DFT results

Q: What does r2SCAN and HSE06 give for Ba2Cu2US5 [C2/m, #12]?
A: The ionic permittivity is 7.37.

Q: What does r2SCAN+rVV10 and PBEsol+U give for Ba2Cu2USe5 [C2/m, #12]?
A: The ionic permittivity is 6.52.